Simulation summary

We ran r2SCAN meta-GGA on Sc2MgTiB4N2 (R3m) and found that its modulus of rigidity is 165 GPa and its Young's modulus is 387 GPa.
When BO5ScTi (Cc, no. 9) (temperature: 300, grain: 20) is calculated with r2SCAN meta-GGA, the lattice thermal conductivity along [001] at room temperature obtained by solving the BTE with r2SCAN force constants is 5.81 W m⁻¹ K⁻¹.
When CrNO2Ti (Cc, no. 9) is calculated with r2SCAN meta-GGA, the cell volume per atom is 10.0 A^3/atom.
We ran HSE06 hybrid DFT on ordered W0.875Mo0.125Te2 (Pm, no. 6) and found that its computed Eg is 0.00 eV.
We ran HSE06 hybrid DFT on CrSiS3 (R-3) and found that its computed Eg is 2.48 eV.
We ran r2SCAN meta-GGA on the (160) facet of ordered GaSb0.5As0.5 (Pmn21, no. 31) and found that its surface formation energy is 0.51 J/m².
When IrRu3Sb9Te3 (R3, no. 146) (temperature: 300, grain: 50) is calculated with Boltzmann equation in PBEsol, the directionally averaged lattice thermal conductivity κl at room temperature from the phonon BTE with PBEsol force constants is 12.29 W m⁻¹ K⁻¹, the lattice thermal conductivity along the least conductive direction at room temperature (BTE, PBEsol) is 12.15 W m⁻¹ K⁻¹, the ratio of κph in the most conductive direction to that in the least conductive (300 K, Boltzmann equation, PBEsol) is 1.03, the mean relative phonon linewidth at room temperature (BTE, PBEsol) is 0.27 %, the coherence fraction κC/κL at room temperature (PBEsol, BTE) is 0.77 % and the directionally averaged κL at room temperature for 50 nm grains from the PBEsol phonon BTE is 3.45 W m⁻¹ K⁻¹.
When AlIn4LiS8 (F-43m, no. 216) is calculated with r2SCAN with the gap of HSE06, with independent particles, the max. principal optical refractive index extrapolated to zero photon energy is 2.46 and the single-oscillator energy E0 is 6.1 eV.